Calculated properties

Within r²SCAN, ZrSnSiGeO8 [I-4m2] is found to have a K_0 of 209 GPa. Within r²SCAN, a neutral missing neptunium atom (v_Np) in AuCu3-type NpPd₃ (palladium-rich, 32 atoms/cell) (remark: doubtful: it includes the strain energy of another functional's geometry) is found to have an energy of formation of -0.05 eV. a (101̄0)-oriented Cu₂InMg surface [P6₃/mmc, hexagonal] (11.3 Å thick film) was studied in LDA (remark: doubtful), where its D(E) averaged from about 0.2 eV below to about 0.2 eV above E_F equals 0.379 states/eV per atom. Within BEEF-vdW, a (110)-oriented CoHfIrSc surface [F4̄3m, cubic] (4.5 Å thick film) is found to have a net spin moment of 0.03 μB per atom.